We ran transition-state theory on ωB97M-V//r2SCAN+rVV10 on the reaction pyrrole → NC4H4* + H* (by N-H scission, opening one of the surface's Si-O bonds) on SiOCH, modeled as methylated amorphous SiO2 with 2.8 Si-CH3 and 1.4 OH per nm² (1.45 nm² periodic slab, gas held at 10 Pa) (remark: r2SCAN+rVV10 missed its lab check on sticking probabilities; one patch of a glass that a learned potential made; the product can fall back, so it assumes a further step that takes 1 s; the slab may have a lower form; with estimated vibrations) and found that its log10 of the net turnover frequency in s⁻¹ at 150 °C, neglecting competing reactions is -25.7, its log10 of the net turnover frequency in s⁻¹ at 250 °C, neglecting competing reactions is -23.4, its log10 of the net turnover frequency in s⁻¹ at 350 °C, neglecting competing reactions is -21.8 and its log10 of the net turnover frequency in s⁻¹ at 450 °C, neglecting competing reactions is -20.6. We ran transition-state theory on r2SCAN+rVV10 on the reaction O-H* + EtI → O-C2H5* + HI (EtI = iodoethane) on amorphous Al2O3 with 7.2×10¹⁴ OH/cm² (1.11 nm² periodic slab, gas held at 10 Pa) (remark: this method missed its lab check on sticking probabilities; one patch of a glass that a learned potential made; other bonds change too; the slab has a lower form) and found that its log10 of the net turnover frequency in s⁻¹ at 150 °C, neglecting competing reactions is -2.5, its log10 of the net turnover frequency in s⁻¹ at 250 °C, neglecting competing reactions is -2.1, its log10 of the net turnover frequency in s⁻¹ at 350 °C, neglecting competing reactions is -1.8 and its log10 of the net turnover frequency in s⁻¹ at 450 °C, neglecting competing reactions is -1.6. We ran transition-state theory on r2SCAN+rVV10 on the reaction RuO4 → RuO4* (between the inhibitors) at a full inhibitor layer of CF3COOH (bound by CF3COOH → C2O2F3* + ½ H2; 6.3 per nm²), less one molecule per cell, on clean ruthenium (0001) surface (1.57 nm² periodic slab, gas held at 10 Pa) (remark: not checked against measurements; from a constrained structure, not a true saddle; the inhibitors move aside, over an unknown barrier; the top may be a constrained point on the way into the layer; with estimated vibrations) and found that its log10 of the net turnover frequency in s⁻¹ at 150 °C, neglecting competing reactions is -5.0, its log10 of the net turnover frequency in s⁻¹ at 250 °C, neglecting competing reactions is -4.0 and its log10 of the net turnover frequency in s⁻¹ at 350 °C, neglecting competing reactions is -3.2. We ran transition-state theory on HSE06-D3(BJ)//r2SCAN+rVV10 on the reaction O-H* + MoO2Cl2 → O-MoO2Cl* + HCl at a full inhibitor layer of acetylacetone (enol) (bound by Hacac + OH* → C5H7O2* + H2O; 3.3 per nm²) on amorphous HfO2 with 6.7 OH per nm² (1.19 nm² cell, gas at 10 Pa) (remark: not checked against measurements; from a constrained structure, not a true saddle; one patch of a glass that a learned potential made; with estimated vibrations) and found that its log10 of the net turnover frequency in s⁻¹ at 250 °C, neglecting competing reactions is -2.5, its log10 of the net turnover frequency in s⁻¹ at 400 °C, neglecting competing reactions is -2.2 and its log10 of the net turnover frequency in s⁻¹ at 550 °C, neglecting competing reactions is -1.9. When the reaction MoOCl4 → MoOCl3* + Cl* at a full inhibitor layer of trimethoxy(propyl)silane (bound by Si(nPr)(OMe)3 → SiC5H13O2* + CH2O* + ½ H2; 2.0 per nm²) on clean tungsten (110) surface (1.48 nm² periodic slab, gas held at 10 Pa) is calculated with transition-state theory on optB88-vdW//r2SCAN+rVV10 (remark: not checked against measurements; a product has no bond to the surface, and might desorb; each molecule is taken to wait as the bound ion; the adsorbed precursor is ionized, so this holds only at about one per cell; the inhibitors move aside, over an unknown barrier; the product can fall back, so it assumes a further step that takes 1 s; with estimated vibrations), the log10 of the net turnover frequency in s⁻¹ at 250 °C, neglecting competing reactions is -2.3, the log10 of the net turnover frequency in s⁻¹ at 400 °C, neglecting competing reactions is -2.1 and the log10 of the net turnover frequency in s⁻¹ at 550 °C, neglecting competing reactions is -1.9. When the reaction O-H* + RuCpEt(CO)2 → O-RuEt(CO)2* + CpH (RuCpEt(CO)2 = dicarbonyl(cyclopentadienyl)(ethyl)ruthenium) on β-Si3N4(0001) with 6.0 OH and 6.0 NH per nm² (1.50 nm² cell, gas at 10 Pa) is calculated with transition-state theory on rev-vdW-DF2//r2SCAN+rVV10 (remark: this method missed its lab check on sticking probabilities; the slab has a lower form; with estimated vibrations), the log10 of the net turnover frequency in s⁻¹ at 150 °C, neglecting competing reactions is -13.7, the log10 of the net turnover frequency in s⁻¹ at 250 °C, neglecting competing reactions is -11.2, the log10 of the net turnover frequency in s⁻¹ at 350 °C, neglecting competing reactions is -9.6 and the log10 of the net turnover frequency in s⁻¹ at 450 °C, neglecting competing reactions is -8.4. When the reaction HfCp(NMe2)3 → Hf(C5H5)(NMe2)2* + NMe2* (HfCp(NMe2)3 = (cyclopentadienyl)tris(dimethylamido)hafnium) at a full inhibitor layer of pyrrole (bound by pyrrole → C4H4N* + ½ H2; 4.0 per nm²), less one molecule per cell, on clean copper (111) surface (1.48 nm² periodic slab, gas held at 10 Pa) is calculated with transition-state theory on optB88-vdW//r2SCAN+rVV10 (remark: not checked against measurements; a surface atom is drawn up, over an unknown barrier; from a constrained structure, not a true saddle; the inhibitors move aside, over an unknown barrier; the product can fall back, so it assumes a further step that takes 1 s; with estimated vibrations), the log10 of the net turnover frequency in s⁻¹ at 150 °C, neglecting competing reactions is -9.0, the log10 of the net turnover frequency in s⁻¹ at 250 °C, neglecting competing reactions is -10.5 and the log10 of the net turnover frequency in s⁻¹ at 350 °C, neglecting competing reactions is -11.6. We ran transition-state theory on r2SCAN+rVV10 on the reaction Ru(dmbd)(CO)3 → Ru(dmbd)(CO)2* + CO* (Ru(dmbd)(CO)3 = tricarbonyl(2,3-dimethylbutadiene)ruthenium) at a full inhibitor layer of ethanol (bound by EtOH → C2H5O* + ½ H2; 6.7 per nm²) on clean TiN(100) surface (1.78 nm² periodic slab, gas held at 10 Pa) (remark: not checked against measurements; an unconfirmed saddle; the product can fall back, so it assumes a further step that takes 1 s; with estimated vibrations) and found that its log10 of the net turnover frequency in s⁻¹ at 150 °C, neglecting competing reactions is -26.8, its log10 of the net turnover frequency in s⁻¹ at 250 °C, neglecting competing reactions is -24.8 and its log10 of the net turnover frequency in s⁻¹ at 350 °C, neglecting competing reactions is -23.4. When the reaction RuCpEt(CO)2 → Ru(C5H5)Et(CO)* + CO* (RuCpEt(CO)2 = dicarbonyl(cyclopentadienyl)(ethyl)ruthenium) on clean molybdenum (110) surface (1.12 nm² periodic slab, gas held at 10 Pa) is calculated with transition-state theory on rev-vdW-DF2//r2SCAN+rVV10 (remark: this method missed its lab check on sticking probabilities), the log10 of the net turnover frequency in s⁻¹ at 150 °C, neglecting competing reactions is 4.0, the log10 of the net turnover frequency in s⁻¹ at 250 °C, neglecting competing reactions is 3.6, the log10 of the net turnover frequency in s⁻¹ at 350 °C, neglecting competing reactions is 3.2 and the log10 of the net turnover frequency in s⁻¹ at 450 °C, neglecting competing reactions is 2.8.